First-principles data

crystal	symmetry	theory	remark	mixing energy relative to K2Pb7 and Na2Pb7 in the P-3m1 structure [meV per atom]
Pb7NaK	P3m1, #156	DFT-PBE	doubtful: the cell and its end members may not have kept one structure	0.645